First-principles data

GGA-PBEsol gives zinc-blende GaSb (F-43m) a G_Hill of 30.62 GPa, a polycrystalline Young's modulus (Hill) of 76.58 GPa, an elastic modulus C11 of 80.20 GPa, an elastic modulus C12 of 36.57 GPa, an elastic modulus C44 of 38.44 GPa and a Voigt-Reuss-Hill Poisson ratio ν_VRH of 0.250. Measurements on it find a shear modulus of 35.4 GPa (zincblende, isotropic polycrystal average), a Young's modulus of 76 GPa (cubic, 298 K), a C11 of 88.38 GPa, a C12 of 40.33 GPa (cubic, single crystal, 298 K), a C44 of 43.25 GPa (zincblende, single crystal, 298 K) and a Poisson's ratio of 0.3 (sphalerite).